DFT results

* alpha-cristobalite SiO2 (101) surface carrying 4.9 × 10¹⁴ single silanols/cm², band of the O-H stretch of weakly hydrogen-bonded OH bonded to Ga and Si (one mode per cell) at the reacting site after the step O-H* + GaMe3 → O-GaMe2* + CH4, cell area 1.6 nm²: r2SCAN+rVV10 (remark: such values missed their lab check in r2SCAN+rVV10; the product may have lower forms) harmonic wavenumber 3585 cm-1, harmonic wavenumber with D in place of H 2612 cm-1
* clean Si(111)-2×2 with adatoms, band of the symmetric Si-H stretch of SiH3 bonded to Si (2 modes per cell) at the reacting site after the step Si2H6(g) → SiH3* + SiH3* (at an adatom and the nearest rest atom (bare Si and bare Si)), cell area 1.5 nm²: PBEsol (remark: the product may have lower forms) harmonic wavenumber (intensity-weighted mean) 2127 cm-1